First-principles data

| compound | space group | case | experimental value | theory | remark | result |
|---|---|---|---|---|---|---|
| chalcopyrite-type LiPN2 | - | P = 5 GPa | - | PBEsol | - | directionally averaged hole effective mass (harmonic mean) 1.214 m0 |
| BN | No. 216 | - | - | GLLB-SC | - | directionally averaged hole effective mass (harmonic mean) 0.417 m0 |
| B4Sb3P | No. 215 | - | - | PBEsol+D3(BJ) | - | directionally averaged hole effective mass (harmonic mean) 0.351 m0 |
| KCaF3 fluoroperovskite | No. 221 | - | - | PBE | doubtful | directionally averaged hole effective mass (harmonic mean) 3.846 m0 |
| fluorite CdF2 | No. 225 | P = 9 GPa | - | PBEsol | - | directionally averaged hole effective mass (harmonic mean) 2.810 m0 |
| NaNCO | R3m | +2% biaxial strain in the (0001) plane | - | r²SCAN | - | directionally averaged hole effective mass (harmonic mean) 2.420 m0; E(ε) − E(0) 1.152 meV/atom; average in-plane stress (tensile positive) 0.844 GPa |
| zinc-blende CdTe | No. 216 | ε_biax = -1.5% in the (110) plane | unstrained CdTe (zincblende, F-43m): hole mass 0.63 m_e (300 K) | PBE | - | directionally averaged hole effective mass (harmonic mean) 0.173 m0 |
| rock-salt CsF | Fm-3m | at 2 GPa | - | r²SCAN | - | directionally averaged hole effective mass (harmonic mean) 1.731 m0 |
| ordered Sc0.5Al0.5N | No. 123 | -1% [110] uniaxial strain | - | PBE | - | directionally averaged hole effective mass (harmonic mean) 0.285 m0; E(ε) − E(0) 1.118 meV/atom; tension-positive uniaxial stress -3.441 GPa |
| SrH2 | Fm-3m | - | - | PBEsol | - | directionally averaged hole effective mass (harmonic mean) 0.308 m0; Voigt–Reuss–Hill shear modulus 25.59 GPa; Young's modulus (Voigt–Reuss–Hill average) 62.71 GPa; elastic stiffness c11 72.09 GPa; elastic stiffness c12 21.05 GPa |
| rock-salt NaF | Fm-3m | - | - | PBE | doubtful | directionally averaged hole effective mass (harmonic mean) 2.493 m0 |
| ordered Sc0.25Ga0.5Al0.25N | No. 65 | - | - | LDA | doubtful | directionally averaged hole effective mass (harmonic mean) 0.648 m0 |